Calculated properties

| formula | symmetry | system | method | result |
|---|---|---|---|---|
| Ta7Nb8C16Sb | P-1 | no spin | DFT (r2SCAN) | D_calc 10.63 g/cm³; E_coh 7.71 eV per atom; density of states at the Fermi level 0.298 per eV per atom |
| PdThTe2 | P3m1, no. 156 | - | r²SCAN+rVV10 | D_calc 7.63 g/cm³; formation energy ΔEcp relative to the most competing phases 45 meV atom⁻¹; E_coh 5.04 eV per atom |
| strontium orthostannate | P4_2/ncm, no. 138 | - | DFT (r2SCAN) | D_calc 5.71 g/cm³; formation energy ΔEcp relative to the most competing phases -11 meV atom⁻¹; E_coh 5.24 eV per atom |
| Ba24Sr11LuO36 | Pmmm | - | r²SCAN0 | D_calc 5.95 g/cm³; formation energy ΔEcp relative to the most competing phases 36 meV atom⁻¹ |
| ScPd2Pb | Fm-3m, no. 225 | - | DFT (r2SCAN) | D_calc 10.56 g/cm³; formation energy ΔEcp relative to the most competing phases 9 meV atom⁻¹; E_coh 4.46 eV per atom; density of states at the Fermi level 0.44 per eV per atom |
| Nb3SBr7 | P3m1 | - | r²SCAN+rVV10 | D_calc 5.22 g/cm³; formation energy ΔEcp relative to the most competing phases -52 meV atom⁻¹; E_coh 4.27 eV per atom |
| Ir3Se8 | R-3, no. 148 | - | r²SCAN+rVV10 | D_calc 9.36 g/cm³; formation energy ΔEcp relative to the most competing phases -27 meV atom⁻¹; E_coh 4.40 eV per atom; density of states at the Fermi level 0.38 per eV per atom |
| SnMoF5 | C2/c | - | r²SCAN+U | D_calc 4.83 g/cm³; formation energy ΔEcp relative to the most competing phases 25 meV atom⁻¹ |
| Bi3SbO7 | P-1 | - | DFT (r2SCAN) | D_calc 8.64 g/cm³; formation energy ΔEcp relative to the most competing phases -14 meV atom⁻¹; E_coh 4.05 eV per atom |
| Y3GaN2 | P6_3/mmc, no. 194 | - | DFT (r2SCAN) | D_calc 5.59 g/cm³; formation energy ΔEcp relative to the most competing phases 117 meV atom⁻¹; E_coh 5.57 eV per atom; density of states at the Fermi level 0.33 per eV per atom |
| Zr4BN3 | C2/m, no. 12 | - | DFT (r2SCAN) | D_calc 6.84 g/cm³; formation energy ΔEcp relative to the most competing phases 43 meV atom⁻¹; E_coh 7.06 eV per atom; density of states at the Fermi level 0.26 per eV per atom |
| HfZr5N5 | C2/m | - | r²SCANh | D_calc 8.17 g/cm³; formation energy ΔEcp relative to the most competing phases 25 meV atom⁻¹ |